Computed values

| Crystal | Symmetry | Functional | Result |
|---|---|---|---|
| InSc₅Ga₂N₈ | P1, no. 1 | DFT (PBE) | mean separation ⟨d⟩ between scandium and its 4 closest neighbors 2.138 angstrom |
| BiSc₃O₄S₂ | Amm2, no. 38 | DFT (PBEsol) | mean separation ⟨d⟩ between scandium and its 4 closest neighbors 2.063 angstrom |
| BiSc₃O₄Se₂ | Amm2, no. 38 | DFT (PBEsol) | mean separation ⟨d⟩ between scandium and its 4 closest neighbors 2.067 angstrom |
| BiScO₂Se | Cmcm, no. 63 | DFT (PBEsol) | mean separation ⟨d⟩ between scandium and its 4 closest neighbors 2.056 angstrom |
| Bi₃ScO₄S₂ | Amm2, no. 38 | DFT (PBEsol) | mean separation ⟨d⟩ between scandium and its 4 closest neighbors 2.080 angstrom |
| AlSc₂BP₄ | Cm, no. 8 | DFT (PBEsol) | mean separation ⟨d⟩ between scandium and its 4 closest neighbors 2.566 angstrom |
| ScInGa2Al4O12 | Pm | DFT (PBEsol) | mean separation ⟨d⟩ between scandium and its 4 closest neighbors 1.953 angstrom; mean separation ⟨d⟩ between indium and its 4 closest neighbors 2.131 angstrom |
| Sc₄GaInN₆ | Cm, no. 8 | DFT (PBEsol) | mean separation ⟨d⟩ between scandium and its 4 closest neighbors 2.136 angstrom |
| AlScGaBN₄ | Aem2, no. 39 | DFT (PBE) | mean separation ⟨d⟩ between scandium and its 4 closest neighbors 2.124 angstrom |
| Sc₂GaIn₃N₆ | Cm, no. 8 | DFT (PBEsol) | mean separation ⟨d⟩ between scandium and its 4 closest neighbors 2.104 angstrom |